First-principles data

HSE06 gives RbNa2TaO4 in I-42m a calculated lowest direct bandgap of 5.70 eV, a bandgap calculated with spin–orbit coupling (SOC) of 5.57 eV and a calculated minimum vertical band gap in the presence of SOC of 5.68 eV.
r2SCAN gives Mg$_{12}$AgIn$_{3}$ in P4/mmm, tetragonal an energy width ΔE of the hyperbolic window of 0.00 eV and an average interband dielectric loss factor ε″ over the 800–2500 nm band of 60.